Simulation summary

Ta5Sb in P2/m; HISS+SOC; computed band gap 0.00 eV